First-principles data

Task: estimate the r²SCAN ΔSCF on r²SCAN+rVV10 geometries result for a Ga atom (bonded to 3 C, and to O of the surface) of intact adsorbed GaMe3 on hydroxylated monoclinic ZrO2(-111) surface (4.5 bridging OH/nm²) (adsorption density 0.75 nm⁻²) (remark: its lab check passed, but had no case like this; its calibration, in a metal, may not carry over; a bond of the surface opens).
Answer: Ga 2p3/2 core ionization energy (relative to the vacuum level of the surface with no adsorbate, calibrated using one experimental peak) 1120.69 eV

Task: estimate the r²SCAN ΔSCF on r²SCAN+rVV10 geometries result for a surface Ga atom (bonded to 5 O, and to Cl of the adsorbate; 1.8 Å below the adsorbate-free surface's top heavy atom) beside reacted SiMe3Cl (split into C3H9Si (on O) and Cl (on Ga)) on hydroxylated β-Ga2O3(010) surface with 5.8 terminal and 5.8 bridging OH groups per nm² (adsorption density 0.73 nm⁻²) (remark: its lab check passed, but had no case like this; its calibration, in a metal, may not carry over; other products may be lower).
Answer: Ga 2p3/2 core ionization energy (relative to the vacuum level of the surface with no adsorbate, calibrated using one experimental peak) 1122.52 eV

Q: What does PBEsol ΔSCF on r²SCAN+rVV10 geometries give for a surface Ga atom (bonded to 3 O, and to N of the adsorbate; 1.1 Å below the adsorbate-free surface's top heavy atom) beside intact adsorbed SiH2(NEt2)2 on InGaZnO4 (amorphous, 6.9 surface OH per nm²) (adsorption density 0.43 nm⁻²) (remark: its lab check passed, but had no case like this; one small patch, and a learned potential made the glass; the surface is metastable, as it has a lower form; its calibration, in a metal, may not carry over; at best metastable, as a reacted form is lower; a bond of the surface opens)?
A: The Ga 2p3/2 core ionization energy (relative to the vacuum level of the surface with no adsorbate, calibrated using one experimental peak) is 1121.99 eV.

Task: estimate the r²SCAN ΔSCF on r²SCAN+rVV10 geometries result for a surface Ga atom (bonded to 2 As, and to 2 F of the adsorbate; 0.5 Å below the adsorbate-free surface's top heavy atom) beside reacted ClF3 (split into Cl (on As), F (on As) and 2 × F (on Ga)) on bare GaAs(110) surface (adsorption density 0.74 nm⁻²) (remark: its lab check passed, but had no case like this; its calibration, in a metal, may not carry over; other products may be lower).
Answer: Ga 2p3/2 core ionization energy (relative to the vacuum level of the surface with no adsorbate, calibrated using one experimental peak) 1122.25 eV

Task: estimate the PBEsol ΔSCF on r²SCAN+rVV10 geometries result for a Ga atom (in CH3Ga; bonded to C, and to 2 N and Ga of the surface) of reacted GaMe3 (split into CH3Ga (on Ga and N) and 2 × CH3 (on Ga)) on bare GaN(10-10) (coverage 1.01 per nm²) (remark: its lab check passed, but had no case like this; its calibration, in a metal, may not carry over; other products may be lower).
Answer: Ga 2p3/2 core ionization energy (relative to the vacuum level of the surface with no adsorbate, calibrated using one experimental peak) 1122.96 eV

Task: estimate the r²SCAN ΔSCF on r²SCAN+rVV10 geometries result for a surface Ga atom (bonded to 3 As, and to Cl of the adsorbate; 0.6 Å below the adsorbate-free surface's top heavy atom) beside intact adsorbed HfCl4 on bare In0.5Ga0.5As(110) surface (adsorption density 0.69 nm⁻²) (remark: its lab check passed, but had no case like this; the alloy is an ordered stand-in; its calibration, in a metal, may not carry over).
Answer: Ga 2p3/2 core ionization energy (relative to the vacuum level of the surface with no adsorbate, calibrated using one experimental peak) 1121.84 eV

Task: estimate the PBEsol ΔSCF on r²SCAN+rVV10 geometries result for a Ga atom (bonded to 3 Cl, and to Co of the surface) of intact adsorbed GaCl3 on bare CoSi2(111), ending in a Si-Co-Si trilayer (coverage 0.91 per nm²) (remark: its lab check passed, but had no case like this; partly dissociated, with a bond stretched by over 18%; its calibration, in a metal, may not carry over; at best metastable, as a reacted form is lower).
Answer: EB(Ga 2p3/2) (EF = 0, calibrated to one experimental line) 1117.32 eV

Q: What does r²SCAN ΔSCF on r²SCAN+rVV10 geometries give for a Ga atom (in Cl5Ga2; bonded to 3 Cl, and to 3 O of the surface) of the adsorbed product of the step O-H* + Ga2Cl6 → O-Ga2Cl5* + HCl on (0001)-oriented α-Al2O3 with its surface hydroxylated to 15.3 bridging OH per nm² (adsorption density 0.73 nm⁻²) (remark: its lab check passed, but had no case like this; its calibration, in a metal, may not carry over; the product may have lower forms)?
A: The Ga 2p3/2 core ionization energy (relative to the vacuum level of the surface with no adsorbate, calibrated using one experimental peak) is 1122.34 eV.

Task: estimate the r²SCAN ΔSCF on r²SCAN+rVV10 geometries result for a Ga atom (in ClGa; bonded to Cl, and to 3 Co of the surface) of reacted GaCl3 (split into ClGa (on Co) and 2 × Cl (on Co)) on bare Co(0001) (coverage 1.19 per nm²) (remark: its lab check passed, but had no case like this; its calibration, in a metal, may not carry over; other products may be lower).
Answer: EB(Ga 2p3/2) (EF = 0, calibrated to one experimental line) 1116.67 eV

Q: What does r²SCAN ΔSCF on r²SCAN+rVV10 geometries give for a Ga atom (in a molecule with no bond to the surface; bonded to 3 C) of intact adsorbed GaEt3 on Ru(0001) with 1 ML of H in fcc sites (adsorption density 0.99 nm⁻²) (remark: its lab check passed, but had no case like this; its calibration, in a metal, may not carry over; a charge-transfer final state, so the main line may lie higher)?
A: The EB(Ga 2p3/2) (EF = 0, calibrated to one experimental line) is 1116.21 eV.